crystal & symmetry & case & theory & result & experimental value \\
\hline
La2MgSnO6 & P21/c & - & r2SCAN & calculated least direct gap 5.05 eV & - \\
CoCrCl4 & Fdd2 & - & r²SCAN+U & volume 21.7 Å³ per atom & - \\
B2 NaCl & Pm-3m & - & r²SCAN0 & energy of formation -1.96 eV per atom & NaCl (halite, Fm-3m): formation enthalpy -411.15 kJ/mol (298 K) \\
AgZnSi3As5 & P1 & - & r2SCAN & volume 21.9 Å³ per atom & - \\
paraelectric LiNbO3 & - & - & HSE06 & calculated band gap 3.99 eV & LiNbO3 (R3c): band gap 4.0 eV (approximate) \\
zincblende AgI & - & - & r²SCAN+rVV10 & calculated band gap 1.74 eV & band gap 2.8 eV (zincblende) \\
Sr3VHO4 & Pmmm & - & r2SCAN & volume 14.0 Å³ per atom & - \\
VIr2Be & Fm-3m & - & r2SCAN & volume 12.5 Å³ per atom & - \\
Mn2PdGe & P4/mmm & - & r2SCAN & energy of formation -0.30 eV per atom & - \\
Sr2MnAs2 & Ibam & - & r2SCAN & calculated least direct gap 1.53 eV & - \\
KBe2F5 & I41 & - & r²SCAN+rVV10 & net moment 0.00 μB per atom & - \\
Mg2TiO3(TeO3) & P-3 & compare: mixture & RPBE & band gap in RPBE 3.52 eV & - \\
(C2H7N)(C2N2S4) & P1 & - & r²SCAN+D4 & energy of formation 0.09 eV per atom & - \\
Be7B2C3 & R3m & - & PBE & calculated band gap 0.64 eV & - \\
WReO6 & Fm-3m & - & PBE & energy of formation -1.90 eV per atom & - \\
Pd3H4 & P-43m & - & derived from ABINIT (r²SCAN) and from the RPA on formation and cohesion (on PBE's orbitals) & correction by the RPA to the formation energy 0.11 eV per atom & - \\